First-principles data

PET-MAD-S 1.6 (machine-learned potential) gives SrPtCuGa2 in P4/nmm (+1.5% biaxial strain in the (001) plane) a volume per atom of 19.6 Å³ per atom.